{"formula": "Ta2VCo3", "sg": "No. 194", "xc": "r2SCAN", "E_f [eV atom⁻¹]": -0.19}
{"formula": "LaAlWO6", "sg": "No. 149", "xc": "HISS+SOC", "theoretical direct gap E_g,dir [eV]": 5.335, "hole effective mass (harmonic mean over directions) [m₀]": 1.298}